Computed values

r2SCAN with the gap of HSE06, with independent particles gives AgAlTe2 (I-42d) (gap: HSE06, wavelength: 334, period: 90, width: 27, height: 137) an optical constant n of the film at a wavelength of 334 nm of 3.43 and an imaginary refractive index k of the film at 334 nm of 1.16.